Calculated properties

1. HfWO4 (Pc), -0.75% biaxial strain in the (100) plane: PBE unit-cell parameter a 5.245 Å, b-axis lattice constant 4.892 Å, lattice parameter c 5.475 Å, ρ_calc 10.20 g cm⁻³, mean nearest-neighbour distance 1.992 Å, smallest first-neighbour distance of hafnium 2.032 Å